aminated m-HfO2(001) (3.8 μ-NH2 nm⁻², 3.8 μ-OH nm⁻²), surface Hf atom (bonded to 5 O and N, and to S of the adsorbate; 1.2 Å below the adsorbate-free surface's top heavy atom) beside intact adsorbed EtSH, surface concentration Γ = 0.95 nm⁻²; r2SCAN on r2SCAN+rVV10 geometries (remark: the surface is metastable, as it has a lower form); ground-state Bader charge of Hf 2.58 e; Hf Bader charge (core-hole state, incl. hole charge) 2.69 e
single Pt adatom on Pt(110)-(1×2), with missing rows; GGA-PBEsol (remark: the same calculation in r2SCAN+rVV10 missed its lab check on barriers); Ea for hopping along the fast-diffusion direction 1.172 eV; surface migration energy by the hopping mechanism, second easiest direction 1.611 eV
reaction MoCl5* + SiH3* → MoCl4* + SiH3Cl* on the Si-terminated tetragonal MoSi2(112) surface; harmonic transition-state theory on rev-vdW-DF2 (remark: this method missed its lab check on barriers; only an estimate, as no saddle converged; further bonds break past the saddle); log₁₀(k1/s⁻¹), forward step, per site with θ = 1 for each adsorbed reactant, T = 200 °C -5.3; log₁₀(k1/s⁻¹), forward step, per site with θ = 1 for each adsorbed reactant, T = 300 °C -2.2; log₁₀(k1/s⁻¹), forward step, per site with θ = 1 for each adsorbed reactant, T = 400 °C 0.1; 300 °C reverse rate constant per site at unit coverages, log10(k/s⁻¹) 2.5
bulk SnF4 (space group I4/mmm), etch reaction SnF4(s) + 3 Hhfac(g) → SnF(hfac)3(g) + 3 HF(g); rev-vdW-DF2//r2SCAN+rVV10 (remark: only r2SCAN+rVV10 has a lab check's verdict); net reaction energy per atom removed 1.27 eV
H2O2 + Ge(OH)2(OGeH3)2 → Ge(OH)2(OOH)(OGeH3) + GeH3(OH) (in water), 1 M in pure H2O, no dissociation, no explicit solvent waters; DLPNO-CCSD(T)/CBS//B3LYP-D4 plus ωB97M-V/SMD solvation (remark: checked against only a few measurements); reaction free energy at 25 °C 15.1 kJ/mol
low-density a-InGaZnO4 (ρ = 4.75 g/cm³), O atom (neighbours Zn at 1.94 Å (which has 3 O), Zn at 2.06 Å (3 O), In at 2.20 Å (5 O), In at 2.21 Å (5 O); 2.78 Å from the defect) at an O vacancy (charge +2; the missing O was bonded to 1 In and 3 Zn; nearest metals In at 2.0 Å, Zn at 2.0 Å, Zn at 2.3 Å, Zn at 3.1 Å and Zn at 3.2 Å), 1 eV smearing, energy calibration from the experimental ZnO peak position; LAK with a full core hole on r2SCAN geometries (remark: such values missed their lab check; a learned potential made the glass); leading-edge position of the O K-edge XAS at σ_abs = 0.25 Mb 531.76 eV; centroid energy of the O K-edge absorption spectrum between 528 and 548 eV 538.24 eV; O K-edge XANES peak energy (peak 1 of 3) 533.3 eV; energy of the 2nd of 3 peaks in the O K-edge XANES 536.1 eV; position of the 3rd of 3 oxygen K-edge X-ray absorption peaks 544.1 eV
zinc-blende AlSb, Al-site C, +1 charge state, excluding phonon scattering by free carriers; r2SCAN + T-matrix and Boltzmann transport (remark: this method missed its lab check on dopants that give free carriers; the defect's scattering is probably a little low); concentration of defects at which the phonon thermal conductivity at 300 K falls by 10% 5.5e+18 per cm³; concentration of defects at which the phonon thermal conductivity at 300 K falls by 50% 1e+20 per cm³
gas-phase reaction AsMe2(NiPr2) → AsMe2 + NiPr2; r2SCAN-D4//PBE0-D3(BJ) (remark: not checked against measurements); bond dissociation enthalpy at 298 K 201.8 kJ/mol
single Pd adatom on free-standing pristine monolayer h-BN under 2% biaxial tensile strain, adsorption minimum, periodically repeated 72-atom sheet; HSE06+rVV10 on r2SCAN+rVV10 geometries; highest occupied eigenvalue aligned to the electrostatic vacuum potential on the atom's side -5.38 eV; lowest unoccupied molecular orbital (LUMO) energy with respect to the vacuum on the atom's side of the sheet -2.18 eV
pristine Mo(110), reaction MoO2Cl2 → MoO2Cl* + Cl* at a full inhibitor layer of ethanol (bound by EtOH → C2H5O* + ½ H2; 5.9 per nm²), 1.54 nm² supercell; optB88-vdW//r2SCAN+rVV10 (remark: not checked against measurements; the inhibitors move aside, over an unknown barrier); adsorbed-product state energy with respect to the isolated reactants -2.57 eV
non-polar orthorhombic HfO2 (space group Pbcn) doped with 25 cat.% Sn, cell and ions relaxed to zero stress, single Hf24Sn8O64 SQS cell; r2SCAN+rVV10; effective coordination number of tin 5.9; mean Sn bond length 2.067 Å; effective coordination number of hafnium 5.8; mean Hf bond length 2.080 Å; effective coordination number of oxygen 2.9; mean O bond length 2.077 Å
reaction Rh(cod)(Cp)* + O* → Rh(cod)* + cyclo[CH(O)CHCHCHCH]* on Rh(111) precovered with 5.1 O per nm², 1.57 nm² cell, cod: 1,5-cyclooctadiene; r2SCAN+rVV10//rev-vdW-DF2 (remark: the same calculation in rev-vdW-DF2 missed its lab check on clean surfaces' barriers; the path may rise further; only an estimate, as no saddle converged; the slab's lower magnetic state isn't used); activation energy relative to the separately adsorbed reactants 1.23 eV